Computed values

When a film with its surfaces parallel to the (100) planes of Ni5Pt4 (approximately 8 Å thick, {110} in cubic notation, with cobalt replacing the outermost nickel) is calculated with PBEsol+DMFT, the max. long-lived d moment (PM state) is 1.714 Bohr magnetons, the max. instantaneous d moment is 1.942 Bohr magnetons and the quasiparticle mass enhancement factor m*/m_b is 4.063.
When Sn3GeS2Se6 (space group P3m1, no. 156) is calculated with r²SCAN+rVV10, the calculated largest eigenvalue gap in the neighborhood of the Fermi level is 0.293 eV and the calculated energy gap between occupied and unoccupied states is 0.293 eV.
When an aluminum-for-tin substitution in SnCuPdSc (space group F-43m, no. 216) (sublattice concentration 1/8) is calculated with r2SCAN, the substitution energy is -0.28 eV.
When the (11-20) AgSrP surface (space group P63/mmc, no. 194) (8.7-Å-thick slab) is calculated with HSE06, the calculated band gap is 0.90 eV.
When neutral antisite cadmium on the zinc sublattice in In4ZnCdO8 (space group R3m, no. 160) (56-atom host supercell, chemical potentials taken from the elemental phases) is calculated with PET-OMat-S (machine-learned potential), the E_f is 0.66 eV.
When neutral antisite tellurium on the niobium sublattice in NbTe5 (space group Cmcm, no. 63) (36-atom host supercell) is calculated with rVV10, the DOS within ~0.4 eV of E_F is 0.512 states/eV per atom.
When a sheet of Ta2W2O11 (space group R-3m) (2 layers) is calculated with rVV10, the calculated smallest direct gap is 2.905 eV.
We ran r2SCAN on a nitrogen-for-oxygen substitution in tetragonal palladium oxide (sublattice concentration 1/16) and found that its substitution energy is 1.97 eV.
When a gold-for-zinc substitution in Zn4Pd4Ba3 (space group I-42m, no. 121) (sublattice concentration 1/12) is calculated with PBEsol, the substitution energy is -0.20 eV.
We ran SOGGA on WZn2O4 (space group C2/c, no. 15) and found that its electron band mass is 0.68 m_0.
When the (110) SnAuCu surface (space group F-43m, no. 216) (8.6-Å-thick slab) is calculated with PET-MAD-S 1.6 (machine-learned potential), the E_surf is 0.88 J/m².
When Br substituting for Te in W4SSe6Te (space group P3m1) (1 in 4) is calculated with r²SCAN+D3(BJ), the length of lattice vector a is 3.298 Å, the lattice parameter c is 26.33 Å, the ⟨d⟩ from the doped site to its 3 NNs is 2.643 Å and the relative change in volume per atom is -0.451 %.
When the (100) Cd4SSe2Te surface (space group I-42m, no. 121) (6.1-Å-thick slab) is calculated with r2SCAN, the E_vac − E_CBM is 3.67 eV.
When an indium-for-molybdenum substitution in rhombohedral molybdenum diboride (25% In doping) is calculated with HSE06, the DOS within ~0.4 eV of E_F is 0.224 states/eV per atom.
We ran rMS-RPBEl on ordered ZrTe2.5S0.5 (space group Pm, no. 6) (remark: doubtful: it includes the strain energy of another functional's geometry) and found that its E_form is -0.79 eV per atom.
When a film with its surfaces parallel to the (10-10) planes of AlHf2B6 (thickness ≈ 9 Å, indexed as {11-20} in the underlying hexagonal cell) is calculated with PBEsol, the length of lattice vector a is 3.395 Å, the b lattice parameter is 5.340 Å, the mean nearest-neighbor separation is 1.960 Å and the vertical distance between the top and bottom atoms is 7.807 Å.
We ran PBEsol on Ru3Ti2Zr (space group P4/mmm, no. 123) and found that its B_0 is 220 GPa.
We ran r2SCAN on neutral antisite boron on the gallium sublattice in Ga2Ru2YB (space group P4/mmm, no. 123) (24-atom host supercell) and found that its DOS within ~0.4 eV of E_F is 0.318 states/eV per atom.
We ran r2SCAN on the (100) Ni6PdPt2 surface (space group P42/mnm, no. 136) (15.3-Å-thick slab) and found that its net magnetic moment μ is 0.68 μ_B/atom.
We ran PBEsol+DMFT on a silver-for-manganese substitution in β-Al9Mn3Si (sublattice concentration 1/6) and found that its max. long-lived d moment (PM state) is 0.878 Bohr magnetons and its max. instantaneous d moment is 2.081 Bohr magnetons.
We ran r²SCAN+D3(BJ) on Ru6NbTi5 (space group Immm, no. 71) and found that its DOS within ~0.4 eV of E_F is 0.391 states/eV per atom.
When a nickel-for-gold substitution (site 1 of 2) in InAu4Sb (space group P2/c, no. 13) (sublattice concentration 1/16) is calculated with PBEsol, the substitution energy is 0.20 eV.
We ran r2SCAN on the (110) surface of W2Mo (space group I4/mmm) (11.1 Å film) and found that its E_vac − E_F is 4.73 eV.
When the (10-10) surface of Sc2S3 (space group R-3c) (7.4 Å film) is calculated with HSE06, the ionization energy is 7.01 eV.
When a silicon-for-carbon substitution in Nb4TiC4 (space group I4/m, no. 87) (sublattice concentration 1/16) is calculated with vdW-DF3-opt1, the DOS within ~0.4 eV of E_F is 0.445 states/eV per atom.
We ran optB88-vdW+U on ZnCaO2 (space group Pmmn, no. 59) (remark: doubtful) and found that its reciprocal of the direction-averaged inverse hole effective mass is 1.136 m_0.
When the (10-10) indium(I) sulfide surface (space group P31m, no. 157) (11.4-Å-thick slab) is calculated with PBEsol, the E_vac − E_F is 4.08 eV.
We ran HSE06 on a tantalum-for-germanium substitution (6-fold site) in titanite-type CaGe2O5 (space group C2/c, no. 15) (sublattice concentration 1/8) (remark: doubtful: it includes the strain energy of another functional's geometry) and found that its substitution energy is -2.27 eV.
When NiPt5As (space group Pmmm, no. 47) is calculated with HSE06 (remark: doubtful: the run may have ended in a false, metastable or unconverged electronic or spin state), the DOS within ~0.4 eV of E_F is 0.370 states/eV per atom and the largest local magnetic moment (spin contribution) is 1.572 Bohr magnetons.
We ran r²SCAN+D3(BJ)-ATM on CuAsF5 (space group C2/c, no. 15) (remark: not the ground state) and found that its largest local magnetic moment (spin contribution) is 0.788 Bohr magnetons.
We ran PBEsol on a neutral vacant carbon site (next to 6 Ta) in W3Ta2C5 (space group P-6m2, no. 187) (40-atom host supercell) and found that its DOS within ~0.4 eV of E_F is 0.358 states/eV per atom.
We ran MACE-MPA-0 (machine-learned potential) on LiMg3W2Pd18 (space group I4mm) and found that its G_Hill is 59.93 GPa, its Young's modulus E in the Hill approximation is 156.9 GPa, its frequency of the highest optical mode at Γ in the computed cell is 316.1 1/cm, its ΔH_mix relative to Mg2WPd9 (P4/mmm) and Li2WPd9 (P4/mmm) is 0.262 meV atom⁻¹, its Hill-averaged Poisson ratio is 0.309 and its longitudinal acoustic velocity (polycrystalline average) is 4.535 km/s.